Calculated properties

1. Hf$_6$SnGeN$_2$ in No. 12, superlattice period 2 + 2: DFT (r2SCAN) density 12.82 g/cm^3, avg. NN distance r$_{NN}$ 2.360 Å, unit cell dimension a 11.30 Å, unit-cell edge length b 3.409 Å, lattice constant c 17.35 Å, ∠(a, c) of the conventional cell 90.11 °
2. HfMoTa2O8 in P2/m, 1 + 1 superlattice: r²SCAN+D3(BJ) density 8.313 g/cm^3, avg. NN distance r$_{NN}$ 2.027 Å, unit cell dimension a 4.732 Å, unit-cell edge length b 3.104 Å, lattice constant c 10.40 Å, ∠(a, c) of the conventional cell 90.77 °
3. A15 W$_3$Si: DFT (r2SCAN) density 16.23 g/cm^3, avg. NN distance r$_{NN}$ 2.529 Å, unit cell dimension a 4.913 Å, average bond length from W to its 14 closest atoms 2.855 Å; vs expt.: density = 16.2 g/cm³ (X-ray), a = 4.91 Å (A15)
4. Zr$_4$In$_2$AlGa in No. 65, superlattice period 1 + 1: DFT (r2SCAN) density 6.992 g/cm^3, avg. NN distance r$_{NN}$ 3.064 Å, unit cell dimension a 6.161 Å, unit-cell edge length b 8.600 Å, lattice constant c 6.198 Å, average bond length from Al to its 12 closest atoms 3.075 Å